DFT results

Within PBEsol, GeSi9 (space group I-4) is found to have a volume of 20 Å³ per atom.

Li2HfO3 (space group C2/c) was studied in PBEsol, where its volume equals 10 Å³ per atom.